## Ga3Al4P6As (R3m), neutral Al-on-Ga antisite (next to 1 As and 3 P), 42-atom cell
r2SCAN results
average outward breathing displacement of the defect's nearest neighbours: 0.001 Å
maximum displacement of a host atom from its unrelaxed position: 0.004 Å